1. CoRu (space group P4/mmm): r2SCAN+rVV10 density of states within about 0.2 eV of the Fermi level 1.160 states/eV per atom, mean Fermi velocity 4.407 10⁵ m/s, spin polarisation near the Fermi level -20.61 %
2. AgCu3O2 (space group Cmce), (1 1 0)-oriented surface, 8.7 Å film: r2SCAN+D4 (remark: doubtful: it includes the strain energy of another functional's geometry) surface energy 1.2 J/m2